{"formula": "Y2TiLi6", "sg": "P6/mmm, hexagonal", "xc": "DFT (r2SCAN)", "net magnetization [μB/atom]": 0.18}
{"formula": "CdLa2MnO6", "sg": "R-3, rhombohedral", "xc": "r²SCAN+rVV10", "average volume per atom [Å³ per atom]": 12.8}
{"formula": "RuIr2Co", "sg": "Pmmm", "case": "spins up-up-down", "xc": "DFT (PBEsol)", "nearest-neighbor distance averaged over all atoms [angstrom]": 2.601}
{"formula": "CaIrO3-type MgSiO3", "xc": "DFT (PBEsol)", "50th-percentile optical transition energy [eV]": 12.87}
{"formula": "Li2HgSiSSe3", "sg": "Cm, monoclinic", "xc": "DFT (r2SCAN)", "strong-absorption onset (α = 10 μm⁻¹) [eV]": 2.428, "589 nm reflectivity [%]": 24.94, "real refractive index (589 nm)": 2.979, "imaginary part of the refractive index at 589 nm": 0.204, "real refractive index (193 nm)": 2.168, "imaginary part of the refractive index at 193 nm": 1.236}
{"formula": "SbB4N5", "sg": "I-4, tetragonal", "xc": "SevenNet-l3i5 (machine-learned potential)", "average volume per atom [Å³ per atom]": 7.5}
{"formula": "CsCl-type ZnO", "xc": "revTPSS", "density of states N(E) averaged over approximately EF ± 0.2 eV [states/eV per atom]": 0.277, "Fermi velocity averaged over the Fermi surface [10⁵ m/s]": 1.488}
{"formula": "SnSi3Te8", "sg": "C2", "xc": "DFT (PBEsol)", "heat of formation [eV per atom]": -0.01}
{"formula": "Cs2SiH6", "sg": "Fm-3m, cubic", "case": "uniaxial [001] strain of -2%", "xc": "GAM", "CBM effective mass [m_e]": 0.45}
{"formula": "C3H12AlN", "sg": "R3m", "case": "+3.6% biaxial strain in the (11-20) plane", "xc": "PET-OMat-S+D3(BJ) (machine-learned potential)", "energy difference ΔE with respect to the unstrained lattice [meV/atom]": 0.894, "mean in-plane normal stress in the tension-positive convention [GPa]": 0.321}
{"formula": "C20H16Cl4Cu4As4", "sg": "P-1, triclinic", "xc": "HSE06+D3(BJ)", "bulk elastic modulus [GPa]": 12}
{"formula": "TaNb3Ni8", "sg": "P3m1", "case": "+1% biaxial strain in the (10-10) plane", "xc": "DFT (PBEsol)", "density of states N(E) averaged over approximately EF ± 0.4 eV [states/eV per atom]": 1.326, "energy difference ΔE with respect to the unstrained lattice [meV/atom]": 2.861, "mean in-plane normal stress in the tension-positive convention [GPa]": 3.862}
{"formula": "Hg3Zn5S6Te2", "sg": "P3m1, trigonal", "case": "uniaxial [0001] strain of +0.5%", "xc": "Stillinger-Weber (force field)", "average volume per atom [Å³ per atom]": 24.0}
{"formula": "Zn7CuO8", "sg": "P4/mmm, tetragonal", "case": "+2% equibiaxial strain in (110), other strain components zero", "xc": "hybrid DFT (HSE06)", "remark": "doubtful", "computed electronic band gap [eV]": 0.97}
{"formula": "fcc Ar", "sg": "Fm-3m", "case": "at 1.5 GPa", "observed": "Ar (solid, Fm-3m) at ambient pressure: band gap 13.85 eV (exciton series limit, solidified gas, electron energy loss)", "xc": "r²SCAN+D3(BJ)", "computed electronic band gap [eV]": 9.86}
{"formula": "AgPd7Al8", "sg": "Cm", "xc": "AM05", "density of states N(E) averaged over approximately EF ± 0.4 eV [states/eV per atom]": 0.372}